| crystal | symmetry | case | theory | remark | result |
|---|---|---|---|---|---|
| Sr₃In₂P₄ | Pnnm, orthorhombic | valence-band holes | HSE06+SOC | - | highest power factor normalised by the relaxation time at room temperature 6.2 ×10¹⁰ W/(m K² s); highest power factor normalised by the relaxation time at 600 K 17 ×10¹⁰ W/(m K² s); highest power factor normalised by the relaxation time at 900 K 31 ×10¹⁰ W/(m K² s) |
| ScIn(BO₃)₂ | R3̄, rhombohedral | electrons as charge carriers | HSE06+SOC | - | highest power factor normalised by the relaxation time at room temperature 4.9 ×10¹⁰ W/(m K² s); highest power factor normalised by the relaxation time at 600 K 17 ×10¹⁰ W/(m K² s); highest power factor normalised by the relaxation time at 900 K 29 ×10¹⁰ W/(m K² s) |
| ReGaSi | P4/nmm, tetragonal | valence-band holes | r2SCAN+SOC | The undoped crystal's own electrons and holes change the coefficient by 10 μV/K or more up to 10¹⁸ per cm³ at 300 K, up to 10¹⁹ at 600 K and up to 10²⁰ at 900 K, and the second set's often at heavier doping and lower temperature too. Those values hang on the gap, and on giving electrons and holes the same relaxation time. HSE06 gives these bands a gap of 0.63 eV | highest power factor normalised by the relaxation time at room temperature 6.6 ×10¹⁰ W/(m K² s); highest power factor normalised by the relaxation time at 600 K 18 ×10¹⁰ W/(m K² s); highest power factor normalised by the relaxation time at 900 K 30 ×10¹⁰ W/(m K² s) |
| Rb₂P₂S₆ | Immm, orthorhombic | valence-band holes | HSE06+SOC | - | highest power factor normalised by the relaxation time at room temperature 15 ×10¹⁰ W/(m K² s); highest power factor normalised by the relaxation time at 600 K 26 ×10¹⁰ W/(m K² s); highest power factor normalised by the relaxation time at 900 K 35 ×10¹⁰ W/(m K² s) |
| orthorhombic perovskite BaHfS₃ | - | electrons as charge carriers | r2SCAN+SOC | - | maximum power factor divided by relaxation time at room temperature with a Seebeck coefficient magnitude of at least 100 μV/K 16 ×10¹⁰ W/(m K² s) |
| YAg(CO₃)₂ | C2/c, monoclinic | valence-band holes | HSE06+SOC | The holes are so heavy that they may hop rather than move in bands, which the calculation assumes | highest power factor normalised by the relaxation time at room temperature 6.5 ×10¹⁰ W/(m K² s); highest power factor normalised by the relaxation time at 600 K 5.8 ×10¹⁰ W/(m K² s); highest power factor normalised by the relaxation time at 900 K 4.6 ×10¹⁰ W/(m K² s) |
| CuBSeS | Cc, monoclinic | valence-band holes | r2SCAN+SOC | - | highest power factor normalised by the relaxation time at room temperature 7.7 ×10¹⁰ W/(m K² s); highest power factor normalised by the relaxation time at 600 K 27 ×10¹⁰ W/(m K² s); highest power factor normalised by the relaxation time at 900 K 44 ×10¹⁰ W/(m K² s) |
| Y₂GeO₅ | C2/c, monoclinic | electrons as charge carriers | HSE06+SOC | - | highest power factor normalised by the relaxation time at room temperature 2.8 ×10¹⁰ W/(m K² s); highest power factor normalised by the relaxation time at 600 K 7.7 ×10¹⁰ W/(m K² s); highest power factor normalised by the relaxation time at 900 K 14 ×10¹⁰ W/(m K² s) |
| ordered Ba₀.₅Sr₀.₅Te | R3̄m, rhombohedral | valence-band holes | HSE06+SOC | - | highest power factor normalised by the relaxation time at room temperature 5.7 ×10¹⁰ W/(m K² s); highest power factor normalised by the relaxation time at 600 K 16 ×10¹⁰ W/(m K² s); highest power factor normalised by the relaxation time at 900 K 29 ×10¹⁰ W/(m K² s) |
| MgNiO3 | R-3 | holes | r2SCAN+U+SOC | - | highest power factor normalised by the relaxation time at room temperature 26 ×10¹⁰ W/(m K² s); highest power factor normalised by the relaxation time at 600 K 29 ×10¹⁰ W/(m K² s); highest power factor normalised by the relaxation time at 900 K 28 ×10¹⁰ W/(m K² s) |
| Cd(OH)2 | Cm | holes | r2SCAN+SOC | - | highest power factor normalised by the relaxation time at room temperature 37 ×10¹⁰ W/(m K² s); highest power factor normalised by the relaxation time at 600 K 53 ×10¹⁰ W/(m K² s); highest power factor normalised by the relaxation time at 900 K 57 ×10¹⁰ W/(m K² s) |
| chalcopyrite LiInTe2 | I-42d | electrons | HSE06+SOC | - | highest power factor normalised by the relaxation time at room temperature 9.8 ×10¹⁰ W/(m K² s); highest power factor normalised by the relaxation time at 600 K 29 ×10¹⁰ W/(m K² s); highest power factor normalised by the relaxation time at 900 K 46 ×10¹⁰ W/(m K² s) |
| Ga2Te3 | I41md | holes | HSE06+SOC | - | maximum power factor divided by relaxation time at room temperature with a Seebeck coefficient magnitude of at least 100 μV/K 2.5 ×10¹⁰ W/(m K² s); maximum power factor divided by relaxation time at 600 K with a Seebeck coefficient magnitude of at least 100 μV/K 13 ×10¹⁰ W/(m K² s) |
| chalcopyrite CuInTe₂ | - | valence-band holes | r2SCAN+SOC | The undoped crystal's own electrons and holes change the coefficient by 10 μV/K or more up to 10¹⁸ per cm³ at 600 K and up to 10¹⁹ at 900 K, and the second set's often at heavier doping and lower temperature too. Those values, of which some even have their sign reversed, hang on the gap, and on giving electrons and holes the same relaxation time. r2SCAN usually makes a gap too narrow. HSE06 gives these bands a gap of 0.80 eV | highest power factor normalised by the relaxation time at room temperature 5.0 ×10¹⁰ W/(m K² s); highest power factor normalised by the relaxation time at 600 K 18 ×10¹⁰ W/(m K² s); highest power factor normalised by the relaxation time at 900 K 37 ×10¹⁰ W/(m K² s) |
| CdGaSbS | R3m | holes | HSE06+SOC | - | maximum power factor divided by relaxation time at 900 K with a Seebeck coefficient magnitude of at least 100 μV/K 16 ×10¹⁰ W/(m K² s) |
| CaZnO₂ | P3₁21, trigonal | electrons as charge carriers | HSE06+SOC | - | highest power factor normalised by the relaxation time at room temperature 2.6 ×10¹⁰ W/(m K² s); highest power factor normalised by the relaxation time at 600 K 7.3 ×10¹⁰ W/(m K² s); highest power factor normalised by the relaxation time at 900 K 13 ×10¹⁰ W/(m K² s) |
| SrSe₂O₅ | P1̄, triclinic | valence-band holes | HSE06+SOC | The holes are so heavy that they may hop rather than move in bands, which the calculation assumes | highest power factor normalised by the relaxation time at room temperature 4.1 ×10¹⁰ W/(m K² s); highest power factor normalised by the relaxation time at 600 K 5.2 ×10¹⁰ W/(m K² s); highest power factor normalised by the relaxation time at 900 K 5.5 ×10¹⁰ W/(m K² s) |
| YTaO₄ | P2₁/c, monoclinic | electrons as charge carriers | r2SCAN+SOC | - | highest power factor normalised by the relaxation time at room temperature 20 ×10¹⁰ W/(m K² s); highest power factor normalised by the relaxation time at 600 K 38 ×10¹⁰ W/(m K² s); highest power factor normalised by the relaxation time at 900 K 49 ×10¹⁰ W/(m K² s) |
| Pt₂NiGe | Fmmm, orthorhombic | valence-band holes | HSE06+SOC | - | highest power factor normalised by the relaxation time at room temperature 13 ×10¹⁰ W/(m K² s); highest power factor normalised by the relaxation time at 600 K 28 ×10¹⁰ W/(m K² s); highest power factor normalised by the relaxation time at 900 K 24 ×10¹⁰ W/(m K² s) |
| SrSiO3 | Pm-3m | electrons | HSE06+SOC | - | highest power factor normalised by the relaxation time at room temperature 2.4 ×10¹⁰ W/(m K² s); highest power factor normalised by the relaxation time at 600 K 6.7 ×10¹⁰ W/(m K² s); highest power factor normalised by the relaxation time at 900 K 12 ×10¹⁰ W/(m K² s) |
| double perovskite Cs₂NaErCl₆ | - | electrons as charge carriers | r2SCAN+SOC | - | highest power factor normalised by the relaxation time at room temperature 11 ×10¹⁰ W/(m K² s); highest power factor normalised by the relaxation time at 600 K 25 ×10¹⁰ W/(m K² s); highest power factor normalised by the relaxation time at 900 K 31 ×10¹⁰ W/(m K² s) |
| Ac₂O₃ | P3̄m1, trigonal | valence-band holes | HSE06+SOC | - | highest power factor normalised by the relaxation time at room temperature 30 ×10¹⁰ W/(m K² s); highest power factor normalised by the relaxation time at 600 K 45 ×10¹⁰ W/(m K² s); highest power factor normalised by the relaxation time at 900 K 49 ×10¹⁰ W/(m K² s) |
| ZrIrBi | F-43m | electrons | HSE06+SOC | - | highest power factor normalised by the relaxation time at room temperature 1.3 ×10¹⁰ W/(m K² s); highest power factor normalised by the relaxation time at 600 K 3.6 ×10¹⁰ W/(m K² s); highest power factor normalised by the relaxation time at 900 K 9.1 ×10¹⁰ W/(m K² s) |
| Ca₂TiO₄ | Pnma, orthorhombic | valence-band holes | HSE06+SOC | - | highest power factor normalised by the relaxation time at room temperature 9.1 ×10¹⁰ W/(m K² s); highest power factor normalised by the relaxation time at 600 K 13 ×10¹⁰ W/(m K² s); highest power factor normalised by the relaxation time at 900 K 15 ×10¹⁰ W/(m K² s) |
| Ba₂UO₂(PO₄)₂ | P1̄, triclinic | electrons as charge carriers | HSE06+SOC | The electrons are so heavy that they may hop rather than move in bands, which the calculation assumes | highest power factor normalised by the relaxation time at room temperature 0.19 ×10¹⁰ W/(m K² s); highest power factor normalised by the relaxation time at 600 K 0.11 ×10¹⁰ W/(m K² s); highest power factor normalised by the relaxation time at 900 K 0.077 ×10¹⁰ W/(m K² s) |
| ordered CuGa₀.₅Al₀.₅S₂ | I4̄, tetragonal | electrons as charge carriers | HSE06+SOC | - | maximum power factor divided by relaxation time at 600 K with a Seebeck coefficient magnitude of at least 100 μV/K 5.2 ×10¹⁰ W/(m K² s) |
| CuAuS₄ | P2/c, monoclinic | valence-band holes | HSE06+SOC | - | maximum power factor divided by relaxation time at room temperature with a Seebeck coefficient magnitude of at least 100 μV/K 7.3 ×10¹⁰ W/(m K² s); maximum power factor divided by relaxation time at 600 K with a Seebeck coefficient magnitude of at least 100 μV/K 27 ×10¹⁰ W/(m K² s) |
| ordered Mg₀.₅Zn₀.₅Se₀.₅S₀.₅ | P3m1, trigonal | electrons as charge carriers | r2SCAN+SOC | - | highest power factor normalised by the relaxation time at room temperature 1.8 ×10¹⁰ W/(m K² s); highest power factor normalised by the relaxation time at 600 K 4.8 ×10¹⁰ W/(m K² s); highest power factor normalised by the relaxation time at 900 K 8.6 ×10¹⁰ W/(m K² s) |
| SnGeS₃ | P2₁/c, monoclinic | valence-band holes | HSE06+SOC | - | highest power factor normalised by the relaxation time at room temperature 5.1 ×10¹⁰ W/(m K² s); highest power factor normalised by the relaxation time at 600 K 14 ×10¹⁰ W/(m K² s); highest power factor normalised by the relaxation time at 900 K 24 ×10¹⁰ W/(m K² s) |
| ZrNiSi | Pnma, orthorhombic | electrons as charge carriers | r2SCAN+SOC | The undoped crystal's own electrons and holes change the coefficient by 10 μV/K or more up to 10²¹ per cm³ at 300 K, up to 10²¹ at 600 K and up to 10²¹ at 900 K, and the second set's often at heavier doping and lower temperature too. Those values hang on the overlap, and on giving electrons and holes the same relaxation time. HSE06 gives these bands no gap | highest power factor normalised by the relaxation time at room temperature 17 ×10¹⁰ W/(m K² s); highest power factor normalised by the relaxation time at 600 K 33 ×10¹⁰ W/(m K² s); highest power factor normalised by the relaxation time at 900 K 34 ×10¹⁰ W/(m K² s) |
| TaRhGe | Pnma | holes | HSE06+SOC | - | highest power factor normalised by the relaxation time at room temperature 3.0 ×10¹⁰ W/(m K² s); highest power factor normalised by the relaxation time at 600 K 4.2 ×10¹⁰ W/(m K² s); highest power factor normalised by the relaxation time at 900 K 4.3 ×10¹⁰ W/(m K² s) |
| AgAlSiS4 | I-4 | electrons | r2SCAN+SOC | - | highest power factor normalised by the relaxation time at room temperature 14 ×10¹⁰ W/(m K² s); highest power factor normalised by the relaxation time at 600 K 35 ×10¹⁰ W/(m K² s); highest power factor normalised by the relaxation time at 900 K 54 ×10¹⁰ W/(m K² s) |